Calculated properties

interstitial B at the metastable form of the coincidence interface of IrAl(110) with O-terminated α-quartz SiO2(0001), one solute atom per 1.27 nm², matched at 10:6 surface cells, rotated by 0°, SiO2 strained by 1.4% and -0.6% by DFT-r2SCAN (remark: not checked against measurements; an idealized interface, with no sites tried inside the SiO2; the partner has distorted; the clean interface may be only metastable; the host has moments that may be an artifact) -> segregation energy at the most stable site, relative to an interstitial site in bulk IrAl (negative = favourable) -5.73 eV
interstitial O at the Σ3 (112)[1-10] symmetric tilt grain boundary in CsCl-type IrAl, one solute atom per 0.88 nm² by RPBE (remark: not checked against measurements) -> segregation energy at the most stable site, relative to an interstitial site in bulk IrAl (negative = favourable) -1.79 eV